First-principles data

- orthorhombic Sb2S3, interstitial C atom (C(i)): r2SCAN+rVV10 nearest-neighbour C–S distance, charge state +4 1.68 Å, nearest-neighbour C–S distance, charge state +2 1.80 Å, nearest-neighbour C–S distance, charge state -2 1.74 Å
- rock salt-type GaN:Be,Zr (8.33% Be, 8.33% Zr, relative to all cations), cell and ions relaxed to zero stress, single Ga40Be4Zr4N48 SQS cell: r2SCAN+rVV10 Q_Bader(Ga), mean 1.74 e, Q_Bader(Zr), mean 2.40 e, Q_Bader(Be), mean 1.73 e, Q_Bader(N), mean -1.79 e
- zinc adatom on molybdenum (211): transition-state theory on PBEsol with r2SCAN+rVV10's prefactor (remark: the same calculation in r2SCAN+rVV10 missed its lab check on barriers) adatom hop rate per path along the second-easiest diffusion direction at 25 °C 3.2e-06 s⁻¹, adatom hop rate per path along the second-easiest diffusion direction at 100 °C 0.015 s⁻¹, adatom hop rate per path along the second-easiest diffusion direction at 250 °C 220 s⁻¹, adatom hop rate per path along the second-easiest diffusion direction at 400 °C 45000 s⁻¹
- bare AlN(10-10), ordered monolayer of the phosphonic acid C11H26NO3P (R-PO(OH)2 → RPO3H* + H*, R = 11-aminoundecyl, H* on a surface anion), 3.24 molecules per nm², 1 per cell: r2SCAN+rVV10 on rev-vdW-DF2 geometries (remark: not checked against measurements; protons moved, so the layer isn't quite the equation's product) energy of reaction per attached molecule starting from the unfunctionalised substrate and the gas (negative if downhill) -7.78 eV
- TiSi2 [Cmcm], Zn on Si's site, the lowest of the inequivalent sites: r²SCAN (remark: not checked against measurements) solution energy of Zn relative to bulk Zn and bulk Si 0.04 eV
- cubic CdTe, Cu-for-Cd substitution (Cu(Cd)), energetically preferred configuration in each charge state: DD-r2SCAN (remark: not checked against measurements) Ω_rel at q = 0 -21.6 Å^3, (dE_f/dε_∥)_min over orientations, (001) biaxial strain, tension positive, q = 0 -4 meV/%, biaxial strain coefficient of the defect formation energy ((001) plane, tensile positive), highest value over all orientations, charge state 0 58 meV/%, strain sensitivity of the defect formation energy under [110] uniaxial tensile stress, signed minimum over orientations (q = 0) -2 meV/%, dE_f/dε for uniaxial stress ∥ [110] (ε > 0 in tension, q = 0, max. over orientations) 29 meV/%
- gas-phase ion-pair formation e⁻ + Zr(OMe)4(PH3) → Zr(OMe)4⁻ + PH3⁺ + e⁻: B2GP-PLYP-D3(BJ)//ωB97X-D3(BJ) (remark: not checked against measurements) thermochemical threshold at 0 K 10.46 eV
- gas-phase ion-pair formation e⁻ + HfMe(NMe2) → HfMe⁻ + NMe2⁺ (rearranged) + e⁻: CCSD(T)//ωB97X-D3(BJ) (remark: not checked against measurements; the spin-orbit correction may lower a closed shell slightly too much) thermochemical threshold at 0 K 9.72 eV
- fragmentation of an isolated SbH2(NiPr2) molecule into SbH2⁻ and NiPr2 upon electron attachment: B2GP-PLYP-D3(BJ)//ωB97X-D3(BJ) (remark: not checked against measurements) thermochemical threshold at 0 K 0.76 eV
- amorphous In-Ga-Zn oxide (In:Ga:Zn = 10:1:1), O atom (bonded to 4 In; 2.99 Å from the defect) at interstitial H (charge -1; as a hydroxyl; nearest metals In at 2.6 Å, In at 2.6 Å, In at 2.8 Å, In at 2.9 Å and Zn at 2.9 Å): r²SCAN (remark: such values missed their lab check; a learned potential made the glass; metals trap two of the electrons, and in HSE06 such forms are almost never as stable as charge +1; includes a lasting rearrangement of the glass) ¹⁷O quadrupolar coupling constant C_Q 1.68 MHz, asymmetry parameter of the nuclear quadrupole interaction 0.41
- adsorbate-free RuAl(110), ordered monolayer of the phosphonic acid C10H6F17O3P (R-PO(OH)2 → RPO3H* + ½ H2, R = 1H,1H,2H,2H-perfluorodecyl), 2.66 × 10¹⁴ molecules/cm², 1 per cell: optB88-vdW on rev-vdW-DF2 geometries (remark: this kind of calculation missed its lab check; r2SCAN+rVV10's magnetism here may be an artefact; such changes were mostly too negative; noisy by about 0.05 eV) ΔΦ -0.70 eV
- Be and Ge co-doped wurtzite GaN (16.7% and 16.7% of cation sites, respectively), cell and ions relaxed to zero stress, single Ga32Be8Ge8N48 SQS cell: r2SCAN+rVV10 (remark: not checked against measurements) static k value perpendicular to the c-axis at fixed strain 9.94, static k value along c at fixed strain 10.94
- gas-phase dissociation nacnac → CH3NC(CH3)CHC(CH3)NCH2 + H, parent molecule: the neutral radical of the N,N'-dimethyl-2,4-pentanediiminato ligand: CCSD(T)//ωB97X-D3(BJ) (remark: not checked against measurements) dissociation energy at 0 K 1.98 eV
- the reaction Si2H6* + I* → SiH3SiH2* + HI* on Si-terminated TiSi(210) (axes b < c < a): rev-vdW-DF2 (remark: this method missed its lab check; an adsorbate has partly split; only an estimate, as no saddle converged) ΔE‡ from the separately adsorbed reactants 1.38 eV
- reaction Ni(EtCp)2(g) + SiH4(g) → NiSi(s) + 2 cyclo[C(CHCH3)CHCHCHCH](g) + 3 H2(g): ωB97M-V with measured sublimation enthalpies and rev-vdW-DF2's formation energy of the solid (remark: this method missed its lab check) 298 K reaction enthalpy 0.39 eV
- chemisorbed atomic I on an Ru(0001) surface carrying 1.9 × 10¹⁴ cyclohexa-1,3-diene molecules per cm², 1.59 nm² cell, chd: 1,3-cyclohexadiene: rev-vdW-DF2 shortest interfacial I–Ru bond, adsorbate I to surface Ru 2.75 Å